DFT results

Cu₆InSn (P6̄m2), Ni(Cu) center (site 2 of 2), site fraction 1/18; r2SCAN meta-GGA (remark: doubtful); density of states within about 0.4 eV of the Fermi level 0.294 states/eV per atom
Co2AlGe (P4/mmm); GGA-PBEsol; density of states within about 0.4 eV of the Fermi level 0.568 states/eV per atom
La₃Ru₂Sn₇ (P2/m); GGA-PBEsol; density of states within about 0.4 eV of the Fermi level 0.633 states/eV per atom
Zr₂Nb₂CN (P4mm), V(Zr)⁰ center (next to 1 N), 24-atom host supercell; WC; density of states within about 0.4 eV of the Fermi level 0.771 states/eV per atom
Pd₄MgAl₃ (Im3̄m); optB88-vdW; density of states within about 0.4 eV of the Fermi level 0.335 states/eV per atom
Hf₅Mo₅Ge₆ (P321), V(Mo)⁰ center (14-fold site), 32-atom host supercell; HSE12s; density of states within about 0.4 eV of the Fermi level 0.466 states/eV per atom
Hf₄Ni₂AsP (P1̄); HISS; density of states within about 0.4 eV of the Fermi level 0.395 states/eV per atom
Ta₃Nb₅As₃P₅ (Cm), P(As)⁰ center (site 2 of 3), 32-atom host supercell; N12; density of states within about 0.4 eV of the Fermi level 0.237 states/eV per atom
Ir₈Rh₂Co (C2/m); r2SCAN+rVV10; density of states within about 0.4 eV of the Fermi level 0.992 states/eV per atom; spin polarisation near the Fermi level 1.71 %; largest spin moment on one atom 1.935 μB
α-FeSi₂, Pb(Si) center, site fraction 1/16; GGA-PBEsol; density of states within about 0.4 eV of the Fermi level 0.449 states/eV per atom
YCuIn (P31m), Au(Cu) center (next to 3 In and 6 Y), site fraction 1/9; r2SCAN meta-GGA; density of states within about 0.4 eV of the Fermi level 0.414 states/eV per atom
Sr5Ge2Si (I4/mcm); HSE03; density of states within about 0.4 eV of the Fermi level 0.390 states/eV per atom
In₃S₄ (Fd3̄m), Ni(In) center (4-fold site), 8.33% Ni doping; HSE06 hybrid DFT; density of states within about 0.4 eV of the Fermi level 0.140 states/eV per atom
LaRu₂GeN (Cmcm), V(Ge)⁰ center, 30-atom host supercell; GGA-PBEsol; density of states within about 0.4 eV of the Fermi level 0.628 states/eV per atom
La3Zn8GaIn3 (P1), close pair; SOGGA; density of states within about 0.4 eV of the Fermi level 0.427 states/eV per atom
La₅Ir₂Sn (Fmmm), V(La)⁰ center (3-fold site), 32-atom host supercell; r2SCAN meta-GGA; density of states within about 0.4 eV of the Fermi level 0.884 states/eV per atom
LaYBi (I4/mmm), Zr(La) center, site fraction 1/10; r2SCAN+SOC; density of states within about 0.4 eV of the Fermi level 0.895 states/eV per atom
KEuSiS₄ (P2₁/m), Sb(Si) center, site fraction 1/4; r2SCAN meta-GGA; density of states within about 0.4 eV of the Fermi level 0.397 states/eV per atom; spin polarisation near the Fermi level 83.01 %; net spin moment of the cell 25 μB; largest spin moment on one atom 6.192 μB
FeZrF6 (Fm-3m); DFT-LDA; density of states within about 0.4 eV of the Fermi level 0.505 states/eV per atom; spin polarisation near the Fermi level -100 %; largest spin moment on one atom 3.665 μB
Co₅Al₆ (C2/m), Fe(Co) center (14-fold site), site fraction 1/15; r2SCAN meta-GGA; density of states within about 0.4 eV of the Fermi level 0.409 states/eV per atom
Mo₂Zn₉Al₃ (P3̄m1), Zn(Mo)⁰ center, 42-atom host supercell; TASK (remark: doubtful: the average over energy may be far from the value at the Fermi level itself, and can even change the other way); density of states within about 0.4 eV of the Fermi level 0.216 states/eV per atom
CaZn₄Ge₃ (P4/mmm), V(Ge)⁰ center (8-fold site), 32-atom host supercell; GGA-PBEsol (remark: doubtful); density of states within about 0.4 eV of the Fermi level 0.260 states/eV per atom
Hf₃TaNi₂ (Fmm2), Ni(Hf)⁰ center (next to 7 Hf, 4 Ni and 4 Ta), 36-atom host supercell; DFT-LDA; density of states within about 0.4 eV of the Fermi level 1.008 states/eV per atom
SrRh₆Ge₃Si (P6̄m2), Ge(Rh)⁰ center (12-fold site), 33-atom host supercell; HSE06 hybrid DFT; density of states within about 0.4 eV of the Fermi level 0.290 states/eV per atom